DFT results

| Crystal | Space group | Case | Functional | Remark | Result | experiment |
|---|---|---|---|---|---|---|
| Mo₂Ru₂CoIrSi₆ | Fmm2, No. 42 | - | HISS | - | average DOS within approximately ±0.4 eV of the Fermi level 0.292 states/eV per atom; formation energy referenced to the Pmm2 phases of MoRuCoSi₃ and MoRuIrSi₃ -0.029 meV/atom | - |
| PbTiO₃ | P2₁/m, No. 11 | - | DFT-r2SCAN | - | lattice constant a 6.208 Å; unit cell dimension b 3.847 Å; unit cell dimension c 6.686 Å; D_calc 6.569 g/cm³; avg. NN distance rNN 1.920 Å; β (conventional cell) 106.3 ° | PbTiO3 (P4mm): density = 7.78 g/cm³ (ceramic) |
| NiCuTe | F-43m | -3% biaxial strain in the (001) plane, other dimensions held | DFT-PBEsol | - | theoretical VBM–CBM gap 0.00 eV | - |
| Hf2CSn MAX phase | P63/mmc | - | DFT-r2SCAN | without LO-TO splitting | ω_max(Γ) 582 cm⁻¹ | - |